First-principles data

r²SCAN50 run on ordered In0.375Ga0.125Al0.5Sb0.875As0.125 in Pm (remark: doubtful: it includes the strain energy of another functional's geometry) finished: alloy formation enthalpy from the Pm parent compounds In3GaAl4Sb8 and In3GaAl4As8 = 7.208 meV/atom
rSCAN run on ordered In0.375Ga0.125Al0.5Sb0.125As0.875 in Pm (remark: doubtful: it includes the strain energy of another functional's geometry) finished: alloy formation enthalpy from the Pm parent compounds In3GaAl4Sb8 and In3GaAl4As8 = 24.18 meV/atom